Calculated properties

According to r2SCAN, trigonal Rb3LaNp2O9 (No. 164) has an electron band mass of 6.20 mₑ. According to r2SCAN+rVV10, hexagonal AgBiSeS (No. 186) has an Ag 4d electron count per atom (filled states) of 9.8, a VBM-referenced center of mass of the occupied Ag 4d partial DOS of -3.16 eV, a Bi 6s electron count per atom (filled states) of 2.0, a VBM-referenced center of mass of the occupied Bi 6s partial DOS of -10.14 eV, a Bi 6p electron count per atom (filled states) of 2.2 and a Se 4p electron count per atom (filled states) of 4.8. According to r2SCAN, monoclinic MgHf3P4 (No. 13) has a volume per atom of 18.1 Å³ per atom. At the r2SCAN level, hexagonal La2Zn6Si3 (No. 189) shows a Vzz(La) of -3.41 ×10²¹ V/m², a lanthanum electric field gradient (EFG) asymmetry parameter of 0.00, a La quadrupolar coupling magnitude of 17.0 MHz, a highest ν_NQR(La) of 3.63 MHz, a Vzz(Si) of 1.43 ×10²¹ V/m² and a silicon electric field gradient (EFG) asymmetry parameter of 0.20. At the r2SCAN level, orthorhombic Mn5Rh6Zn (No. 71) shows a mean Mn Bader volume of 10.3 Å³, a mean Rh Bader volume of 17.2 Å³ and a mean Zn Bader volume of 11.0 Å³. According to r2SCAN+rVV10, trigonal ordered Ba0.25Sr0.75Cu (No. 156) has a Fermi-level density of states of 0.55 per eV per atom. According to r2SCAN, tetragonal Mg5Ga2Sn (No. 140) has a gallium 4s density of states at the Fermi energy per eV per gallium atom of 0.070, a gallium 4p density of states at the Fermi energy per eV per gallium atom of 0.73, a tin 5s density of states at the Fermi energy per eV per tin atom of 0.041 and a tin 5p density of states at the Fermi energy per eV per tin atom of 0.42. According to r2SCAN+rVV10 shifted to the HSE06 gap, monoclinic CsAgHBr3 (No. 12) has an E_onset (direct absorption, α = 1/μm) of 3.75 eV, a calculated excess of the optical onset over the energy gap of 0.16 eV, an E_onset (direct absorption, α = 10/μm) of 4.44 eV, an α_direct at λ = 589 nm of 0.00 per μm and a photovoltaic efficiency limit of a 0.5 μm film from direct optical transitions of 0.4 %. At the r2SCAN+U level, triclinic Pr4V5Si4O22 (No. 2) shows a shear modulus G of 81.1 GPa, a modulus of elasticity in tension of 209 GPa, a ν of 0.29, a density of 5.17 g cm⁻³, a bulk modulus of 166 GPa and an elastic anisotropy (universal index) of 0.31. At the HSE06 level, Tm2S3 (R-3c) (remark: 4f levels left out) shows a calculated minimum vertical gap between the valence and conduction bands of 3.79 eV. At the r2SCAN+rVV10 level, cubic Cs2NaGdAt6 (No. 225) shows an average Bader charge of Cs of 0.86 e, an average Bader charge of Na of 0.85 e, an average Bader charge of Gd of 1.79 e and an average Bader charge of At of -0.72 e. At the r2SCAN+rVV10 level, RbAg2PSe4 (I222) shows an energy offset between the first and second valence bands of 1.06 eV.